Q: What does HISS give for the (Ca_Hf–V_O) defect complex in monoclinic hafnium dioxide (on the O site with 3 Hf neighbours at a mean 2.08 Å, net spin 0 μB at charge +2 and 1 μB at charge +1, in a metastable form at charge +1) (remark: one charge is never the lowest (negative U); such values missed their lab check)?
A: The E_em^vert (e⁻ capture, initial q = +2) is 0.81 eV and the vertical defect-to-conduction-band transition energy, initial charge +1 is 3.34 eV.

Q: What does DD-PBE0 on HSE06 geometries give for interstitial Ti in diamond cubic Si [Fd-3m] (charge 0, spin 1, about C3v symmetry, nucleus: Ti with 10 Si at 2.43 to 2.78 Å, part of the defect and with the most spin) (remark: transition-metal guests' couplings missed their lab check; the ground state is unsure; much of the isotropic part may be the PAW potential's error; the orbital term is left out, and may be large)?
A: The isotropic part of the ⁴⁷Ti hyperfine tensor is 11.3 MHz.

Q: What does HSE06 give for the (Cl_O–Ge_Al) defect complex in corundum (aluminium oxide) (charge -1, spin 1/2, about C1 symmetry, nucleus: Al with 6 O at 1.87 to 2.06 Å, 2.82 Å from the atom with the most spin) (remark: the isotropic part lacks core polarization)?
A: The isotropic ²⁷Al HFCC is 45.8 MHz and the b(²⁷Al) = (A_∥ − A_iso)/2 is 5.72 MHz.

Q: What does harmonic transition-state theory on RPBE//rev-vdW-DF2 give for the reaction Al(N(CH3)2)(EtCp)* → Al(N(CH3)2)* + (EtCp)* on Al-terminated NiAl(100) (remark: the barrier may be far too high, as the top wasn't joined to the reactant; no saddle, as the path falls straight to the products)?
A: The log₁₀(k_−1/s⁻¹), reverse step, per site with θ = 1 for each reacting adsorbate, T = 300 °C is 3.0.

Q: What does HSE06 give for Ga_Si near the interface of the SiO₂-capped polar faces of GaN (5.7 Å into the amorphous SiO2 from interface 2, the N face, (000-1), of GaN against SiO2, at a site bonded to 4 O, Fermi level at the VBM of GaN, against α-Ga and Si) (remark: one site in one model; a hybrid's energy for a metal is a doubtful reference; not checked against measurements)?
A: The E_f (q = 0) is 5.78 eV and the E_f (q = -1) is 6.36 eV.

Q: What does r2SCAN give for H at an interstitial site in amorphous In-Sn-Zn oxide (In:Sn:Zn = 4:1:1 at. ratio) (150-atom sample no. 2, Fermi level at the conduction band minimum, against ½H2) (remark: a learned potential made the glass; not checked against measurements; the trap may ionise in a larger cell; includes a lasting rearrangement of the glass)?
A: The formation energy of the charge -1 defect at its most stable site as an OH group with two electrons trapped alongside is 0.75 eV.

Q: What does TASK on r2SCAN geometries give for Zn2SnO4 (P4122) with Sb on 12.5% of the Zn sites (3.1×10²¹ cm⁻³) (periodic array of neutral dopants, site beside 4 O, at the undoped r2SCAN lattice, site symmetry 2, no spin-orbit coupling) (remark: not checked against measurements)?
A: The Bloch character of the unfolded band at the Fermi energy is 66 %, the antimony admixture in the band at the Fermi energy is 11 % and the Fermi-surface band character from the original atom on the dopant site, before substitution is 3.1 %.

Q: What does rev-vdW-DF2//r2SCAN+rVV10 give for the etch step CH2F2(g) → CH2F (on 1 O and 1 Sr) + F (on 2 Sr), with the surface's Ti-O and Sr-O parted (CH2F2 breaking its C-F bond) on bare tetragonal SrTiO3(001), SrO-ended (1.21 nm² cell) (remark: not checked against measurements)?
A: The intrinsic barrier from the adsorbed state is 1.74 eV, the apparent activation barrier relative to the separated reactants is 1.27 eV and the E_b,rev is 3.54 eV.

Task: estimate the BEEF-vdW on rev-vdW-DF2 geometries result for an ordered monolayer of the phosphonic acid C6H2F5O3P (R-PO(OH)2 → RPO3H* + ½ H2, R = pentafluorophenyl) on pristine RuAl(110) (remark: this kind of calculation missed its lab check; r2SCAN+rVV10's magnetism here may be an artefact).
Answer: grafting density σ with minimum energy per molecule (σ = 2.66, 3.19 or 3.99) 3.99 molecules/nm²

Task: estimate the HSE06 result for the (N_O–V_O) defect complex in zircon-type ZrSiO₄ (in its lowest form at each charge) (remark: not checked against measurements).
Answer: V_rel (q = -1, E_F = VBM) -0.3 Å^3, relaxation volume in charge state -1 with the Fermi level at the conduction band minimum -4.7 Å^3, formation energy shift per percent of tensile biaxial (001) strain, q = -1, at E_F = E_V -13 meV/%, rate of change of the formation energy with uniaxial-stress tensile strain along [100], q = -1, Fermi energy at the valence band edge, lowest value over orientations -16 meV/% and formation energy change per unit tensile strain under [100] uniaxial stress, highest value over orientations, q = -1, E_F at the valence band maximum 3 meV/%

Task: estimate the PBEsol ΔSCF on r2SCAN geometries result for a Hf atom (bonded to 1 H at 1.98 Å and 6 O at 2.06 to 2.29 Å; bonded to the added H; 2.7 Å into the monoclinic HfO2(010) from the electrode's outer plane) at interstitial H (1.6 Å into the monoclinic HfO2(010) from the electrode's outer plane) in a stack of (010)-oriented monoclinic HfO₂ between (110)-oriented molybdenum electrodes with an additional 5.6 oxygen atoms per square nanometre (remark: atoms' shifts narrowly missed their lab check; one small model of the interface; the oxide's binding energies are probably too high).
Answer: Hf 4f binding energy relative to gas-phase HfF₄ (solid referenced to the Fermi level, gas to the vacuum level) -9.02 eV

Task: estimate the optB88-vdW//rev-vdW-DF2 result for CH3O adsorbed on Mo(321) precovered with 1.2 PhEt per nm² (1.67 nm² cell, PhEt: ethylbenzene) (remark: the same calculation in rev-vdW-DF2 missed its lab check on clean surfaces).
Answer: formation energy relative to CH₄(g), H₂O(g) and H₂(g) -0.92 eV

Q: What does PBEsol give for Tm-doped antipolar orthorhombic Pbca HfO₂ with 6.25% Tm on the cation sites and 1.56% charge-compensating O vacancies on the O sites (stress-free, one quasi-random Hf30Tm2O63 cell) (remark: not checked against measurements)?
A: The shortest axis of the pseudocubic unit cell is 5.019 Å, the b_pc (a_pc ≤ b_pc ≤ c_pc) is 5.063 Å and the longest pseudocubic lattice parameter is 5.230 Å.

Q: What does optB88-vdW//rev-vdW-DF2 give for the elementary step CoCl₂* → CoCl* + Cl* on CoSi(100) (Co/Si termination) precovered with 8.5 Cl nm⁻² (1.17 nm² cell) (remark: the same calculation in rev-vdW-DF2 missed its lab check on clean surfaces' barriers; the barrier may be too high, as the path starts above the reactants' lowest state; the surface itself rearranges; the layer rearranges into a higher form than its reference, and a lower one may exist; any barrier to entering the layer is left out; only an estimate, as no saddle converged)?
A: The apparent activation energy relative to the gas-phase reactant is 0.31 eV.

Q: What does harmonic transition-state theory on optB88-vdW//rev-vdW-DF2 give for the reaction CHCHCHCHCHO* + O* → CHCHCHCHCO* + OH* on Pt(111) (remark: the same calculation in rev-vdW-DF2 missed its lab check on barriers)?
A: The 200 °C forward rate constant per site at unit coverages, log10(k/s⁻¹) is 1.0, the 300 °C forward rate constant per site at unit coverages, log10(k/s⁻¹) is 3.1, the 400 °C forward rate constant per site at unit coverages, log10(k/s⁻¹) is 4.6 and the log₁₀(k_−1/s⁻¹), reverse step, per site with θ = 1 for each reacting adsorbate, T = 300 °C is -0.4.

Task: estimate the LAK on r2SCAN+rVV10 geometries result for 2H-MoTe₂ (space group P63/mmc) doped with 1.6×10²¹ cm⁻³ oxygen occupying 6.25% of the tellurium sites (bulk layered crystal, periodic array of neutral dopants, at the undoped r2SCAN+rVV10 lattice, no spin-orbit coupling) (remark: not checked against measurements).
Answer: undoped-host energy of the K conduction-band valley measured from the conduction band minimum 0.172 eV, shift on doping of the K conduction valley relative to the conduction band minimum -0.265 eV, E_VBM − E_v(K) in the undoped host 0.025 eV and doping-induced change in the depth of the K valence valley below the VBM 0.321 eV

Task: estimate the DD-PBE0 on HSE06 geometries result for the point defect Y_C in diamond (carbon) (charge 0, spin 1/2, about Cs symmetry, nucleus: C with 4 C at 1.51 to 1.54 Å, 3.6 Å from the atom with the most spin, mean of 2 alike).
Answer: ¹³C Fermi contact term a 7.67 MHz, axial component b of the carbon-13 hyperfine tensor (A∥ = a + 2b) 1.19 MHz and Voronoi atomic spin population ρ 0.009 electrons

Q: What does transition-state theory on RPBE//r2SCAN+rVV10 give for the reaction Si2H6(g) → Si2H5* + H* (dissociative adsorption; Si2H5 goes to the P atom and H to the Ge atom) at the two atoms of one dimer (bare Ge and bare P) on clean Ge(001)-(2×1) (2.56 nm² cell) (remark: r2SCAN+rVV10 missed its lab check on barriers)?
A: The log10(rate/s⁻¹) per free site from the gas at 1 Torr, 300 °C is -4.3, the log10(rate/s⁻¹) per free site from the gas at 1 Torr, 400 °C is -3.5 and the log10(rate/s⁻¹) per free site from the gas at 1 Torr, 500 °C is -2.9.

Task: estimate the r2SCAN result for Mg on Ga's site next to a vacancy of Ga in wurtzite GaN [P63mc] (net spin 2 μB at charge 0 and 3 μB at charge -1, in a metastable form at charge 0) (remark: may be a broken-symmetry spin state; the spin is unsure; such energies were too low in their lab check).
Answer: E_em^vert (e⁻ capture, initial q = 0) 1.63 eV, vertical defect-to-conduction-band transition energy, initial charge -1 2.25 eV, vertical photoluminescence energy for hole capture at charge -1 0.12 eV and optical ionization energy (vertical) for hole detrapping from charge 0 0.73 eV

Q: What does RPBE//r2SCAN+rVV10 give for the reaction O-H* + Zr(NMe2)4 → O-Zr(NMe2)3* + HNMe2 (first ligand exchange) on a-InGaZnO₄ at a surface coverage of 6.9 OH/nm² (1.16 nm² cell) (remark: r2SCAN+rVV10 missed its lab check on barriers; no saddle was found; one patch of a glass that a learned potential made; the barrier from the intact adsorbed state is unknown; the path ends above the lowest product, and the step's own rise may be far lower)?
A: The overall energy barrier including desorption (largest rise from any state to a subsequent one) is 0.00 eV.

Task: estimate the harmonic transition-state theory on optB88-vdW//rev-vdW-DF2 result for the surface reaction cyclo[C(CH₃)CH₂CH₂CH₂CH]* → cyclo[C(CH₃)CH₂CH₂CHCH]* + H* over the Si-terminated (210) facet of HfSi (axes b < c < a) (remark: the same calculation in rev-vdW-DF2 missed its lab check on barriers).
Answer: log10 of the rate constant of the forward reaction in s⁻¹ at 200 °C 4.3, log10 of the rate constant of the forward reaction in s⁻¹ at 300 °C 5.9, log10 of the rate constant of the forward reaction in s⁻¹ at 400 °C 6.9, log₁₀(k_−1/s⁻¹), reverse step, per site with θ = 1 for each reacting adsorbate, T = 300 °C 9.6 and base-10 logarithm of the reactive sticking coefficient at 300 °C -2.7

Task: estimate the rev-vdW-DF2 result for the bond-breaking step CH₃CH(CH₃)OH* → CH₃CH(CH₂)OH* + H* on fluorine-precovered rhodium (111), 9.9 F nm⁻² (1.01 nm² cell).
Answer: C-H separation at the saddle point for the dissociating bond 1.73 Å, TS imaginary mode frequency with a frozen slab (absolute value) 751 1/cm, Bader charge on the adsorbate in the transition state (net) 0.38 e and ZPE correction to the forward barrier -0.14 eV

Q: What does HSE06 on r2SCAN geometries give for an O atom (bonded to 4 In; 3.21 Å from the defect) at interstitial H (charge -1; as H on metal; nearest metals In at 1.7 Å, In at 2.1 Å, In at 2.9 Å, Ga at 3.0 Å and In at 3.6 Å) in amorphous oxide of In and Ga in the atomic ratio 3:1 (remark: such values missed their lab check; a learned potential made the glass; usually not the lowest form at this charge; includes a lasting rearrangement of the glass)?
A: The C_Q(¹⁷O) is -2.21 MHz.

Task: estimate the LAK on r2SCAN geometries result for an O atom (bonded to 4 In; 2.67 Å from the defect) at an O vacancy holding one H (charge -1; as H on metal; the missing O was bonded to 4 In; nearest metals In at 1.8 Å, In at 2.1 Å, In at 2.5 Å, In at 2.5 Å and Ga at 3.4 Å) in a-InGaZnO (In:Ga:Zn = 4:1:1) (remark: such values missed their lab check; a learned potential made the glass; it may ionize in a larger cell; metals trap two of the electrons, and in HSE06 such forms are almost never as stable as charge +1; the sign means little, as η is near 1).
Answer: C_Q(¹⁷O) 1.66 MHz